When monoclinic Y3Al2Ge4 (C2/m) is calculated with r²SCAN, the electrons per atom (filled shells, Y 4d) is 2.1, the band centre from the Fermi level (filled shells, Y 4d) is -2.82 eV, the electrons per atom (filled shells, Al 3p) is 2.0, the band centre from the Fermi level (filled shells, Al 3p) is -4.80 eV, the electrons per atom (filled shells, Ge 4s) is 1.3 and the band centre from the Fermi level (filled shells, Ge 4s) is -8.89 eV.